DFT results

GGA-PBEsol gives tetragonal Sr₂Cr₂OSe₂F₂ (I4/mmm) (under 12 GPa pressure) a magnetic moment of 0.4 Bohr magnetons per atom.
r2SCAN meta-GGA predicts that high-pressure delta-V₂O₅ has a shortest O–neighbor distance in the first coordination shell of 1.627 angstrom and a largest O–ligand distance in the first coordination shell of 1.784 angstrom.
GGA-PBEsol gives rhombohedral RbScTe₂ (R-3m) (remark: doubtful) an orientationally averaged electronic relative permittivity ε_r,∞ of 8.387 and a polarization-averaged long-wavelength refractive index of 2.896.
PET-OMat-S (machine-learned potential) predicts that Ba4AlGaTe8 (Pm) has an average volume per atom of 38 Å³ per atom.